formula	case	theory	average S–Ga bond length over 3 bonds to the defect S [Å]
alpha-gallium nitride	substitutional manganese on the gallium site next to substitutional sulfur on the nitrogen site, q = 0, point group Cs	PBEsol at r2SCAN's lattice	2.239